orthorhombic CoNbB$_{2}$ (Pnma), NM calculation by r2SCAN meta-GGA → density 7.59 g/cm^3, crystal binding energy relative to isolated atoms 6.49 eV atom⁻¹, DOS at the Fermi level 0.36 per eV per atom
Cr3Mn3Ga2C2 (R-3m) by DFT (PBE) → density 7.01 g/cm^3, formation energy ΔE$_{cp}$ relative to the most competing phases 70 meV atom⁻¹, crystal binding energy relative to isolated atoms 4.55 eV atom⁻¹, DOS at the Fermi level 0.92 per eV per atom
wurtzite GaP (P63mc) by r2SCAN meta-GGA → density 4.13 g/cm^3, formation energy ΔE$_{cp}$ relative to the most competing phases 10 meV atom⁻¹, crystal binding energy relative to isolated atoms 3.63 eV atom⁻¹; vs expt.: GaP (F-43m): density = 4.13 g/cm³ (theoretical density), cohesive energy = 697 kJ/mol (heats of formation)
orthorhombic TlNaCl$_{2}$ (Cmcm) by r2SCAN+rVV10 → density 4.72 g/cm^3, formation energy ΔE$_{cp}$ relative to the most competing phases 50 meV atom⁻¹, crystal binding energy relative to isolated atoms 3.16 eV atom⁻¹
orthorhombic PdMgAs (Pnma) by r2SCAN meta-GGA → density 6.62 g/cm^3, formation energy ΔE$_{cp}$ relative to the most competing phases 57 meV atom⁻¹, crystal binding energy relative to isolated atoms 3.47 eV atom⁻¹, DOS at the Fermi level 0.38 per eV per atom
ZnRu2Se4S (Pca21) by r2SCAN meta-GGA → density 7.09 g/cm^3, formation energy ΔE$_{cp}$ relative to the most competing phases 62 meV atom⁻¹, crystal binding energy relative to isolated atoms 3.97 eV atom⁻¹
Zr3Ta3Si2B2 (Pm) by DFT (PBE) → density 9.57 g/cm^3, formation energy ΔE$_{cp}$ relative to the most competing phases 132 meV atom⁻¹, crystal binding energy relative to isolated atoms 7.12 eV atom⁻¹, DOS at the Fermi level 0.48 per eV per atom
tetragonal FeMgLiF$_{6}$ (P$\bar{4}$2$_{1}$m) by r2SCAN+U → density 3.41 g/cm^3, formation energy ΔE$_{cp}$ relative to the most competing phases 30 meV atom⁻¹
LaPtAl (I41md) by r2SCAN meta-GGA → density 8.43 g/cm^3, crystal binding energy relative to isolated atoms 5.45 eV atom⁻¹, DOS at the Fermi level 0.682 per eV per atom
rhombohedral Ni$_{3}$Rb$_{2}$O$_{4}$ (R$\bar{3}$m) by r2SCAN meta-GGA → density 4.85 g/cm^3, formation energy ΔE$_{cp}$ relative to the most competing phases -3 meV atom⁻¹, crystal binding energy relative to isolated atoms 4.23 eV atom⁻¹
tetragonal NiK$_{2}$F$_{5}$ (P4/mmm) by r2SCAN meta-GGA → density 3.00 g/cm^3, formation energy ΔE$_{cp}$ relative to the most competing phases -7 meV atom⁻¹, crystal binding energy relative to isolated atoms 3.95 eV atom⁻¹
trigonal LiKGeF$_{6}$ (P312) by r2SCAN meta-GGA → density 3.00 g/cm^3, formation energy ΔE$_{cp}$ relative to the most competing phases 7 meV atom⁻¹, crystal binding energy relative to isolated atoms 4.26 eV atom⁻¹
hexagonal CoSrRbH$_{6}$ (P6$_{3}$mc) by DFT (PBE) → density 3.53 g/cm^3, formation energy ΔE$_{cp}$ relative to the most competing phases -58 meV atom⁻¹, crystal binding energy relative to isolated atoms 2.67 eV atom⁻¹
antiperovskite AlLa$_{3}$C by r2SCAN+rVV10 → density 5.38 g/cm^3, formation energy ΔE$_{cp}$ relative to the most competing phases 41 meV atom⁻¹, crystal binding energy relative to isolated atoms 5.11 eV atom⁻¹, DOS at the Fermi level 0.62 per eV per atom
monoclinic IrHf$_{2}$Ge (Cm) by r2SCAN meta-GGA → density 14.06 g/cm^3, crystal binding energy relative to isolated atoms 6.83 eV atom⁻¹, DOS at the Fermi level 0.477 per eV per atom
orthorhombic ScHgRbF$_{6}$ (Pmmm), NM calculation by r2SCAN+rVV10 → density 4.60 g/cm^3, crystal binding energy relative to isolated atoms 4.34 eV atom⁻¹
tetragonal Ba$_{4}$KSb$_{3}$O (I4/mcm) by DFT (PBE) → density 4.82 g/cm^3, formation energy ΔE$_{cp}$ relative to the most competing phases -53 meV atom⁻¹, crystal binding energy relative to isolated atoms 3.53 eV atom⁻¹
tetragonal FeNiCs$_{2}$O$_{4}$ (I$\bar{4}$) by r2SCAN+rVV10 → density 5.23 g/cm^3, formation energy ΔE$_{cp}$ relative to the most competing phases 31 meV atom⁻¹, crystal binding energy relative to isolated atoms 4.42 eV atom⁻¹
hexagonal Fe$_{6}$Sr$_{5}$O$_{18}$ (P$\bar{6}$m2) by r2SCAN meta-GGA → density 5.15 g/cm^3, formation energy ΔE$_{cp}$ relative to the most competing phases 48 meV atom⁻¹, crystal binding energy relative to isolated atoms 5.12 eV atom⁻¹
tetragonal FeLiF$_{4}$ (P$\bar{4}$2$_{1}$m) by r2SCAN+U → density 3.56 g/cm^3, formation energy ΔE$_{cp}$ relative to the most competing phases 0 meV atom⁻¹
Cs2CaVCl6 (Fm-3m) by DFT (PBE) → density 3.25 g/cm^3, formation energy ΔE$_{cp}$ relative to the most competing phases 45 meV atom⁻¹, crystal binding energy relative to isolated atoms 3.66 eV atom⁻¹
cubic CrMnKF$_{6}$ (F$\bar{4}$3m) by r2SCAN meta-GGA → density 3.36 g/cm^3, formation energy ΔE$_{cp}$ relative to the most competing phases -10 meV atom⁻¹, crystal binding energy relative to isolated atoms 4.50 eV atom⁻¹; vs expt.: CrMnKF6 (tetragonal): density = 3.43 g/cm³ (pycnometry)
hexagonal Fe$_{3}$TaB$_{2}$ (P6/mmm) by r2SCAN meta-GGA → density 10.03 g/cm^3, formation energy ΔE$_{cp}$ relative to the most competing phases 245 meV atom⁻¹, crystal binding energy relative to isolated atoms 5.89 eV atom⁻¹, DOS at the Fermi level 0.45 per eV per atom
tetragonal Al$_{3}$Fe$_{4}$W (I4/mmm) by r2SCAN meta-GGA → density 8.50 g/cm^3, formation energy ΔE$_{cp}$ relative to the most competing phases 64 meV atom⁻¹, crystal binding energy relative to isolated atoms 4.82 eV atom⁻¹, DOS at the Fermi level 0.52 per eV per atom
Li3NbS4 (Pmn21) by r2SCAN meta-GGA → density 2.81 g/cm^3, formation energy ΔE$_{cp}$ relative to the most competing phases 67 meV atom⁻¹, crystal binding energy relative to isolated atoms 4.16 eV atom⁻¹; vs expt.: Li3NbS4 (rock salt): density = 2.92 g/cm³ (powder, mechanochemically prepared, may contain amorphous phase, gas pycnometry)
SrOs2B2 (Fddd) by r2SCAN meta-GGA → density 10.55 g/cm^3, formation energy ΔE$_{cp}$ relative to the most competing phases 76 meV atom⁻¹, crystal binding energy relative to isolated atoms 6.31 eV atom⁻¹, DOS at the Fermi level 0.59 per eV per atom
cubic ReRb$_{2}$F$_{6}$ (Fm$\bar{3}$m) by r2SCAN+rVV10 → density 5.08 g/cm^3, formation energy ΔE$_{cp}$ relative to the most competing phases 37 meV atom⁻¹, crystal binding energy relative to isolated atoms 4.44 eV atom⁻¹
rhombohedral Ag$_{2}$KF$_{2}$ (R$\bar{3}$m) by r2SCAN meta-GGA → density 5.94 g/cm^3, formation energy ΔE$_{cp}$ relative to the most competing phases 95 meV atom⁻¹, crystal binding energy relative to isolated atoms 3.25 eV atom⁻¹, DOS at the Fermi level 0.08 per eV per atom
Ca2Y2Sn2O (I4/mmm) by r2SCAN+rVV10 → density 4.95 g/cm^3, crystal binding energy relative to isolated atoms 4.81 eV atom⁻¹, DOS at the Fermi level 0.056 per eV per atom
orthorhombic MnLuCsSe$_{3}$ (Cmcm) by r2SCAN+rVV10 → density 5.68 g/cm^3, formation energy ΔE$_{cp}$ relative to the most competing phases -3 meV atom⁻¹, crystal binding energy relative to isolated atoms 4.48 eV atom⁻¹
cubic HgNi$_{4}$Ce (F$\bar{4}$3m) by DFT (PBE) → density 10.70 g/cm^3, formation energy ΔE$_{cp}$ relative to the most competing phases -20 meV atom⁻¹, crystal binding energy relative to isolated atoms 4.27 eV atom⁻¹, DOS at the Fermi level 0.43 per eV per atom
orthorhombic AuGdAs$_{2}$ (Cmce) by r2SCAN meta-GGA → density 10.05 g/cm^3, formation energy ΔE$_{cp}$ relative to the most competing phases 72 meV atom⁻¹, crystal binding energy relative to isolated atoms 4.12 eV atom⁻¹, DOS at the Fermi level 0.16 per eV per atom